Simulation summary

[r2SCAN on HSE06 geometries] monoclinic zirconium dioxide, yttrium–tantalum defect pair (YZr–TaZr), charge +1, spin 1/2, about C1 symmetry, nucleus: Zr with 7 O at 2.03 to 2.34 Å, 2.17 Å from the atom with the most spin: C_Q(⁹¹Zr) = 22.2 MHz, net spin within the atom's Voronoi cell = -0.016 electrons